rev-vdW-DF2//r²SCAN+rVV10 run on (101)-oriented α-cristobalite SiO2 with surface Si–H species at an areal density of 4.9 nm⁻², tetrakis(ethylmethylamido)hafnium adsorbed, 1.63 nm² supercell (remark: not checked against measurements) finished: molecular adsorption energy (negative if bound) = -0.61 eV
transition-state theory on HSE06-D3(BJ)//r²SCAN+rVV10 run on Si(100)-(2×1) with H-Si-Si-H surface dimers (one H per dimer atom), reaction Si-H* + MoO2(acac)2 → Si-MoO2(acac)* + Hacac (MoO2(acac)2 = bis(acetylacetonato)dioxomolybdenum), 10 Pa gas pressure, 2.36 nm² cell (remark: r2SCAN+rVV10 missed its lab check on sticking probabilities; with estimated vibrations) finished: common logarithm of the net per-site reaction rate in s⁻¹ at 150 °C, competition from other reactions ignored = -16.3, common logarithm of the net per-site reaction rate in s⁻¹ at 250 °C, competition from other reactions ignored = -13.7, common logarithm of the net per-site reaction rate in s⁻¹ at 350 °C, competition from other reactions ignored = -11.9, common logarithm of the net per-site reaction rate in s⁻¹ at 450 °C, competition from other reactions ignored = -10.5
transition-state theory on rev-vdW-DF2//r²SCAN+rVV10 run on clean CoSi2(111) terminated by a Si-Co-Si trilayer, reaction MoCl5 → MoCl4* + Cl* at a full inhibitor layer of (dimethylamino)trimethylsilane (bound by SiMe3(NMe2) → SiC5H14N* + H*; 2.7 per nm²), less one molecule per cell,, 10 Pa gas pressure, 1.10 nm² cell (remark: not checked against measurements; from a constrained structure, not a true saddle; the adsorbed precursor is ionized, so this holds only at about one per cell; the product can fall back, so it assumes a further step that takes 1 s; with estimated vibrations) finished: common logarithm of the net per-site reaction rate in s⁻¹ at 250 °C, competition from other reactions ignored = 4.1, common logarithm of the net per-site reaction rate in s⁻¹ at 400 °C, competition from other reactions ignored = 1.6, common logarithm of the net per-site reaction rate in s⁻¹ at 550 °C, competition from other reactions ignored = -1.3
transition-state theory on optB88-vdW//r²SCAN+rVV10 run on bare W(110), reaction Hf(NMe2)4 → Hf(NMe2)3* + NMe2* (Hf(NMe2)4 = tetrakis(dimethylamido)hafnium) at a full inhibitor layer of 1-octanethiol (bound by OctSH → C8H17S* + ½ H2; 6.1 per nm²), 1.48 nm² cell, gas at 10 Pa (remark: not checked against measurements; from a constrained structure, not a true saddle; the inhibitors move aside, over an unknown barrier; with estimated vibrations) finished: log10 of the rate constant from the adsorbed state in s⁻¹ at 250 °C = -145.9
optB88-vdW//r²SCAN+rVV10 run on model native oxide of W: a-WO3, 4.1 OH nm⁻², tricarbonyl(trimethylenemethane)ruthenium adsorbed on a full inhibitor layer of 3-hexyne (bound by hexyne + H* → C6H11*; 2.7 per nm²), less one molecule per cell,, 1.46 nm² supercell (remark: not checked against measurements; one patch of a glass that a learned potential made) finished: molecular adsorption energy (negative if bound) = -0.90 eV
transition-state theory on rev-vdW-DF2//r²SCAN+rVV10 run on hydroxylated monoclinic HfO2(-111) surface with 2.3 terminal and 2.3 bridging OH groups per nm², reaction O-H* + Hf(NEtMe)4 → O-Hf(NEtMe)3* + HNEtMe (Hf(NEtMe)4 = tetrakis(ethylmethylamido)hafnium), 10 Pa gas pressure, 1.31 nm² cell (remark: this method missed its lab check on sticking probabilities) finished: common logarithm of the net per-site reaction rate in s⁻¹ at 150 °C, competition from other reactions ignored = 4.1, common logarithm of the net per-site reaction rate in s⁻¹ at 250 °C, competition from other reactions ignored = 4.0, common logarithm of the net per-site reaction rate in s⁻¹ at 350 °C, competition from other reactions ignored = 2.8, common logarithm of the net per-site reaction rate in s⁻¹ at 450 °C, competition from other reactions ignored = 1.2
r²SCAN+rVV10 run on bare molybdenum(110), reaction MoO2Cl2 → MoO2Cl2* (between the inhibitors) at a full inhibitor layer of pyridine (bound by pyridine → C5H4N* + ½ H2; 4.6 per nm²), 1.54 nm² supercell (remark: not checked against measurements; the inhibitors move aside, over an unknown barrier; the top may be a constrained point on the way into the layer; the top may be too high) finished: apparent activation energy relative to the separated reactants = -0.90 eV
r²SCAN+rVV10 run on amorphous Al2O3 with 7.2 F per nm², reaction F* + Hf(MeCp)2Me(OMe) → Me* + Hf(MeCp)2F(OMe) (Hf(MeCp)2Me(OMe) = methoxo(methyl)bis(methylcyclopentadienyl)hafnium), 2.22 nm² cell (remark: an unconfirmed saddle; one patch of a glass that a learned potential made; the slab has a lower form) finished: net Bader charge of the reacting Al atom at the TS = 2.57 e, net Bader charge of the reacting F atom at the TS = -0.89 e, net Bader charge of the reacting Hf atom at the TS = 2.33 e, net Bader charge of the reacting C atom at the TS = -0.76 e
HSE06-D3(BJ)//r²SCAN+rVV10 run on a-MoO3 with 4.1 OH/nm² (Mo native oxide model), reaction Ru(tmm)(CO)3 → Ru(tmm)(CO)2* + CO (Ru(tmm)(CO)3 = tricarbonyl(trimethylenemethane)ruthenium) at a full inhibitor layer of butylphosphonic acid (bound by BuPO3H2 + OH* → PC4H10O3* + H2O; 3.4 per nm²), 1.46 nm² supercell (remark: not checked against measurements; a structure isn't fully relaxed; one patch of a glass that a learned potential made) finished: net reaction energy with reactants and products at infinite separation = 1.32 eV
transition-state theory on HSE06-D3(BJ)//r²SCAN+rVV10 run on hydroxylated monoclinic ZrO2(-111), with 4.5 bridging OH per nm², carrying the product of Ru(dmbd)(CO)3 → Ru(dmbd)(CO)2* + CO, reaction Ru(dmbd)(CO)2* + H2 → Ru(dmbd)(CO)(H2)* + CO, 10 Pa gas pressure, 1.33 nm² cell (remark: not checked against measurements) finished: log10 of the rate constant from the adsorbed state in s⁻¹ at 250 °C = -5.3
optB88-vdW//r²SCAN+rVV10 run on clean TiN(100) surface, Mo(CO)6 adsorbed on a full inhibitor layer of methanesulfonic acid (bound by MeSO3H → CH3SO3* + ½ H2; 5.6 per nm²), less one molecule per cell,, 1.78 nm² supercell (remark: not checked against measurements) finished: molecular adsorption energy (negative if bound) = -0.99 eV
transition-state theory on rev-vdW-DF2//r²SCAN+rVV10 run on bare copper(111), reaction Ru(tmm)(CO)3 → Ru(tmm)(CO)2* + CO* (Ru(tmm)(CO)3 = tricarbonyl(trimethylenemethane)ruthenium) at a full inhibitor layer of HCOOH (bound by HCOOH → CHO2* + ½ H2; 6.7 per nm²), less one molecule per cell,, 10 Pa gas pressure, 1.48 nm² cell (remark: not checked against measurements; from a constrained structure, not a true saddle; the inhibitors move aside, over an unknown barrier; the product can fall back, so it assumes a further step that takes 1 s; the top may be a constrained point on the way into the layer; with estimated vibrations) finished: common logarithm of the net per-site reaction rate in s⁻¹ at 150 °C, competition from other reactions ignored = -16.2, common logarithm of the net per-site reaction rate in s⁻¹ at 250 °C, competition from other reactions ignored = -15.6, common logarithm of the net per-site reaction rate in s⁻¹ at 350 °C, competition from other reactions ignored = -15.2